PBEsol run on BaIrPb in P4/nmm, at 8 GPa finished: DOS near EF (about ±0.2 eV) = 0.672 states/eV per atom